{"compound": "NaGaSbH", "space_group": "P3m1", "method": "r²SCAN", "computed energy band gap [eV]": 1.22}
{"compound": "Mg4GeSe5", "space_group": "#87", "system": "(001)-plane biaxial strain: +1%", "method": "GGA-PBEsol", "computed energy band gap [eV]": 0.95}
{"compound": "Rb2GeF2Cl4", "space_group": "#139", "system": "lattice parameters set to Cs2GeF2Cl4 values", "method": "GGA-PBEsol", "computed energy band gap [eV]": 3.01}
{"compound": "Ga4Se2TeS3", "space_group": "P1", "method": "HSE", "computed energy band gap [eV]": 1.65}
{"compound": "CsHS", "space_group": "P21/m", "method": "HISS+SOC", "computed energy band gap [eV]": 4.69}
{"compound": "MgZrRu4", "space_group": "#216", "system": "lattice parameters set to MgZrCo4 values", "method": "AM05", "computed energy band gap [eV]": 0.00}
{"compound": "HfSeTe", "space_group": "#156", "system": "uniaxial [11-20] strain of +3.6%, laterally clamped", "method": "HSE06+D3(BJ)", "computed energy band gap [eV]": 0.00}
{"compound": "V5W3", "space_group": "Cmmm", "system": "on the lattice of Ta5W3", "method": "HSE", "computed energy band gap [eV]": 0.00}
{"compound": "Cu2Ga2STe3", "space_group": "#5", "system": "strained +1.8% in shear between [100] and [010]", "method": "r²SCANh", "computed energy band gap [eV]": 1.41}
{"compound": "Ga2BP3", "space_group": "#36", "method": "HSE", "computed energy band gap [eV]": 1.87}
{"compound": "CdZnSnO4", "space_group": "#74", "method": "HSE", "computed energy band gap [eV]": 2.19}
{"compound": "AlN", "space_group": "#225", "system": "(111)-plane biaxial strain: -0.5%", "method": "HSE", "computed energy band gap [eV]": 6.19, "experiment": "unstrained AlN (P63mc): band gap 6.0 eV (direct)"}
{"compound": "NaVNiAs2", "space_group": "#119", "method": "HSE", "computed energy band gap [eV]": 0.00}
{"compound": "BaLa2Se3", "space_group": "#164", "system": "strained +1.2% in shear between [11-20] and [0001]", "method": "r²SCAN", "computed energy band gap [eV]": 0.00}
{"compound": "RhAsTe", "space_group": "Pca21", "method": "LDA", "computed energy band gap [eV]": 0.44}
{"compound": "BaSrCa4La2Ni2", "space_group": "#139", "method": "HISS", "computed energy band gap [eV]": 0.00}